formula, symmetry, case, expt., theory, calculated band gap [eV]
I₂Br, C2, -, -, DSH+SOC, 1.9
KRb₃Ge₂As₄, Cm, -, -, HSE06 hybrid DFT, 1.6
Sr₃CaO₄, P4̄3m, -, -, HSE06 hybrid DFT, 3.9
Ni3InSn2, Cmmm, -, -, r2SCAN meta-GGA, 0.0
Ba₂RuRhGe₂, P4̄m2, -, -, HSE06 hybrid DFT, 0.0
C15 TaV2, Fd-3m, "-3% uniaxial strain along [110], other dimensions held", "unstrained TaV2 (C-15, Fd-3m): band gap = 0 eV (a metal, no gap)", HSE06 hybrid DFT, 0.0
Y₂PdNiAl₄, Amm2, -, -, HSE06 hybrid DFT, 0.0
Ag₃SbS₂TeSe, P1, -, -, r2SCAN meta-GGA, 0.2